With r2SCAN-L, we obtain for ordered Ga0.25Al0.75As0.25Sb0.75 (P3m1) (under biaxial strain of +1% in the (10-10) plane) (remark: doubtful: the k-mesh, or the interpolation on it, may be too coarse) a D(E) averaged from about 0.2 eV below to about 0.2 eV above E_F of 0.025 states/eV per atom. With HSE12s, we obtain for Pt3Fe3Cu2 (Cmmm) (on the lattice of Ni3Fe3Cu2) (remark: doubtful: the cell isn't fully relaxed) a D(E) averaged from about 0.2 eV below to about 0.2 eV above E_F of 0.352 states/eV per atom, a spin polarization ratio near the Fermi energy of -51.37 % and a maximum local spin moment of 3.598 μB. Calculations on Rh5Ag3 (Pmm2) (keeping the Co5Ag3 lattice) with OFR2 yield a D(E) averaged from about 0.2 eV below to about 0.2 eV above E_F of 1.214 states/eV per atom. With DFT-PBEsol, we obtain for Au3In4Sn (P4mm) (keeping the Cu3In4Sn lattice) (remark: doubtful) a D(E) averaged from about 0.2 eV below to about 0.2 eV above E_F of 0.357 states/eV per atom. Calculations on TaMoCo4Al2 (P4/mmm) with WC yield a D(E) averaged from about 0.2 eV below to about 0.2 eV above E_F of 0.755 states/eV per atom, a spin polarization ratio near the Fermi energy of -16.00 % and a maximum local spin moment of 0.983 μB. With LAK, we obtain for VTiTaGe3 (Imm2) a D(E) averaged from about 0.2 eV below to about 0.2 eV above E_F of 0.707 states/eV per atom. With LAK, we obtain for Nb7Pt (I4/mmm) a D(E) averaged from about 0.2 eV below to about 0.2 eV above E_F of 0.685 states/eV per atom. With DFT-r2SCAN, we obtain for Sc2PdSb3 (P-4m2) (under biaxial strain of +1.5% in the (001) plane, other dimensions fixed) a D(E) averaged from about 0.2 eV below to about 0.2 eV above E_F of 0.607 states/eV per atom, an E(ε) − E(0) of 6.163 meV atom⁻¹ and an average in-plane stress (tensile positive) of 2.772 GPa. With DFT-r2SCAN, we obtain for CrCo7 (P4/mmm) a D(E) averaged from about 0.2 eV below to about 0.2 eV above E_F of 0.868 states/eV per atom and a spin polarization ratio near the Fermi energy of 4.29 %. With DFT-r2SCAN, we obtain for Sr2Pd4As3Pb (P-4m2) (under biaxial strain of -2.25% in the (110) plane, other dimensions fixed) a D(E) averaged from about 0.2 eV below to about 0.2 eV above E_F of 0.511 states/eV per atom and an average in-plane stress (tensile positive) of -5.133 GPa. Calculations on YFeB (P4/nmm) with rMS-RPBEl yield a D(E) averaged from about 0.2 eV below to about 0.2 eV above E_F of 0.629 states/eV per atom, a spin polarization ratio near the Fermi energy of -22.93 % and a maximum local spin moment of 1.588 μB. With DFT-PBEsol, we obtain for IrPt5 (C2/m) a D(E) averaged from about 0.2 eV below to about 0.2 eV above E_F of 1.558 states/eV per atom. Calculations on ScRhGe (P-62m) (uniaxially strained by +1.6% along [11-20]) with vdW-DF2 yield a D(E) averaged from about 0.2 eV below to about 0.2 eV above E_F of 0.433 states/eV per atom. With DFT-PBEsol, we obtain for CsTaCl3 (P63/mmc) (remark: doubtful: the k-mesh, or the interpolation on it, may be too coarse) a D(E) averaged from about 0.2 eV below to about 0.2 eV above E_F of 0.058 states/eV per atom. With vdW-DF3-opt2, we obtain for Ca2Pt2Hg (Immm) a D(E) averaged from about 0.2 eV below to about 0.2 eV above E_F of 0.423 states/eV per atom. With r2SCAN-L, we obtain for HfAg8 (I4/mmm) a D(E) averaged from about 0.2 eV below to about 0.2 eV above E_F of 0.565 states/eV per atom. With N12, we obtain for ordered Hf0.5Zr0.5TaN2 (R3m) a D(E) averaged from about 0.2 eV below to about 0.2 eV above E_F of 0.390 states/eV per atom. Calculations on CuAg2Sn4 (C2/m) with DFT-PBEsol yield a D(E) averaged from about 0.2 eV below to about 0.2 eV above E_F of 0.349 states/eV per atom. Calculations on Ba2Mo2CO5 (P4/mmm) with DFT-PBEsol yield a D(E) averaged from about 0.2 eV below to about 0.2 eV above E_F of 0.283 states/eV per atom, a Voigt–Reuss–Hill shear modulus of 111.6 GPa, a Young's modulus (Voigt–Reuss–Hill average) of 279.7 GPa, a C11 of 366.9 GPa, a C12 of 114.9 GPa and a C13 of 103.7 GPa. Calculations on PdZrF6 (R-3) with TM yield a D(E) averaged from about 0.2 eV below to about 0.2 eV above E_F of 1.056 states/eV per atom. With r2SCAN+D3(BJ), we obtain for ScSi2 (Cmcm) a D(E) averaged from about 0.2 eV below to about 0.2 eV above E_F of 0.345 states/eV per atom. Calculations on RuNiSi (P4/nmm) (keeping the PtNiSi lattice) with DFT-r2SCAN yield a D(E) averaged from about 0.2 eV below to about 0.2 eV above E_F of 0.500 states/eV per atom, a spin polarization ratio near the Fermi energy of -48.91 %, a Voigt–Reuss–Hill shear modulus of 82.16 GPa, a Young's modulus (Voigt–Reuss–Hill average) of 216.7 GPa, a C11 of 239.4 GPa and a C12 of 180.0 GPa. Calculations on Fe2PtPdNi4 (P4/mmm) with HSE03 yield a D(E) averaged from about 0.2 eV below to about 0.2 eV above E_F of 0.281 states/eV per atom, a spin polarization ratio near the Fermi energy of -51.41 % and a maximum local spin moment of 3.605 μB. With HSEsol, we obtain for MgTaRu2 (Fm-3m) a D(E) averaged from about 0.2 eV below to about 0.2 eV above E_F of 0.520 states/eV per atom and an average Fermi velocity of 5.608 10⁵ m/s.